Calculated properties

Formula	Space group	Case	Method	Remark	Result
B1 PbSe	-	Nb atom occupying a Pb lattice site, each chemical potential set to the energy per atom of the pure element	HSE	a hybrid suits this metal reservoir poorly; not checked against measurements	formation energy with Fermi level in mid gap 0.02 eV; most stable charge with Fermi level in mid gap 2 e; formation energy with Fermi level at valence band top (charge +3) -1.04 eV; formation energy with Fermi level at valence band top (charge +2) -0.70 eV; formation energy with Fermi level at valence band top (charge +1) -0.17 eV
ordered AlSb0.75As0.25	P-43m	F atom occupying a Sb lattice site, ordered compound, μi set to the pure elements	HSE	not checked against measurements	formation energy with Fermi level in mid gap -1.85 eV; most stable charge with Fermi level in mid gap 0.00 e; formation energy with Fermi level at valence band top (charge +2) -2.51 eV; formation energy with Fermi level at valence band top (charge 0) -1.85 eV; formation energy with Fermi level at valence band top (charge -2) 0.82 eV
ordered AlSb0.125As0.875	F-43m	Cl atom occupying a Sb lattice site, ordered compound, μi set to the pure elements	HSE	not checked against measurements	formation energy with Fermi level in mid gap 0.04 eV; most stable charge with Fermi level in mid gap 2 e; formation energy with Fermi level at valence band top (charge +2) -1.62 eV; formation energy with Fermi level at valence band top (charge +1) -0.33 eV; formation energy with Fermi level at valence band top (charge 0) 1.06 eV
luzonite-type Ga0.75Al0.25As	-	O interstitial defect, ordered compound, μi set to the pure elements	HSE	a lower state may be missing; not checked against measurements	formation energy with Fermi level in mid gap -1.39 eV; most stable charge with Fermi level in mid gap 0.00 e; formation energy with Fermi level at valence band top (charge 0) -1.39 eV; formation energy with Fermi level at valence band top (charge -2) 1.50 eV
cadmoselite (CdSe)	-	K interstitial defect, each chemical potential set to the energy per atom of the pure element	r2SCAN+rVV10 with HSE06 band edges	a lower state may be missing; not checked against measurements	formation energy with Fermi level in mid gap -1.21 eV; most stable charge with Fermi level in mid gap 1 e
hexagonal La2O3	-	K atom occupying a La lattice site, each chemical potential set to the energy per atom of the pure element	HSE	a hybrid suits this metal reservoir poorly; not checked against measurements	formation energy with Fermi level in mid gap 5.43 eV; most stable charge with Fermi level in mid gap -2 e; formation energy with Fermi level at valence band top (charge 0) 8.33 eV; formation energy with Fermi level at valence band top (charge -2) 10.66 eV
YAl3N4	Cm	Gd atom occupying an Y lattice site, ordered compound, μi set to the pure elements	r2SCAN with HSE06 band edges	the guest's 4f shell is frozen; not checked against measurements	formation energy with Fermi level in mid gap 0.44 eV; most stable charge with Fermi level in mid gap 0.00 e
BiSbTe3	P2/m	Mo interstitial defect, ordered compound, μi set to the pure elements	HSE	an unsure finite-size correction; a lower state may be missing; a hybrid suits this metal reservoir poorly; not checked against measurements	formation energy with Fermi level in mid gap 1.47 eV; most stable charge with Fermi level in mid gap 3 e; formation energy with Fermi level at valence band top (charge +3) 0.52 eV; formation energy with Fermi level at valence band top (charge +1) 1.56 eV; formation energy with Fermi level at valence band top (charge 0) 2.17 eV